Calculated properties

## TiVO$_{4}$ (Pmma), (110) face, slab thickness = 4.0 Å
WC results
work function Φ: 4.18 eV

## CaFeNiAs$_{2}$ (I$\bar{4}$m2), (100) face, slab thickness = 7.9 Å
HSEsol results
remark: not the ground state
work function Φ: 4.47 eV

## ScZrZn$_{2}$, slab model of the (010) surface, approx. thickness: 14 Å, orientation: {110} (parent cubic basis), substitution: Li for outermost Sc
DFT (r2SCAN) results
work function Φ: 4.00 eV

## MgYRh (Pnma), (001) face, slab thickness = 12.7 Å
optB88-vdW results
work function Φ: 3.27 eV

## La$_{6}$GeTe$_{5}$ (C2/m), (010) face, slab thickness = 6.7 Å
r²SCAN+rVV10 results
work function Φ: 2.84 eV

## SrZnSi (P6$_{3}$/mmc), (11$\bar{2}$0) face, slab thickness = 6.4 Å
r²SCAN+D3(BJ) results
work function Φ: 3.66 eV

## MoNiAs (P$\bar{6}$2m), (10$\bar{1}$0) face, slab thickness = 20.6 Å
r²SCAN+rVV10 results
work function Φ: 4.32 eV

## SrPd$_{2}$Si$_{2}$ (I4/mmm), (100) face, slab thickness = 8.5 Å
DFT-PBEsol results
work function Φ: 3.85 eV

## Ru$_{4}$Ni$_{3}$, slab model of the (100) surface, approximately 8 Å thick, {221} in cubic notation
DFT (r2SCAN) results
work function Φ: 4.62 eV

## Ti3ZnAl (Cmcm), (010) surface, 10.3 Å film
DFT (r2SCAN) results
work function Φ: 4.39 eV

## Sr$_{4}$Mg$_{5}$La (P4/mmm), (110) face, slab thickness = 5.7 Å
DFT (r2SCAN) results
work function Φ: 2.78 eV

## TaPt$_{8}$ (I4/mmm), (001) face, slab thickness = 7.8 Å
DFT (r2SCAN) results
work function Φ: 5.32 eV

## Fe$_{2}$AlB$_{2}$ (P4/mbm), (100) face, slab thickness = 8.3 Å
hybrid DFT (HSE06) results
remark: doubtful
work function Φ: 4.73 eV

## CaScCu$_{2}$Ge$_{2}$ (P$\bar{3}$m1), (11$\bar{2}$0) face, slab thickness = 8.4 Å
DFT-PBEsol results
work function Φ: 3.89 eV

## La$_{4}$GeP$_{2}$ (Cmcm), (010) face, slab thickness = 13.7 Å
r²SCAN+SOC results
work function Φ: 2.78 eV

## Zr$_{4}$CoPd (P4/mcc), (101) face, slab thickness = 8.3 Å
r²SCAN+rVV10 results
work function Φ: 3.60 eV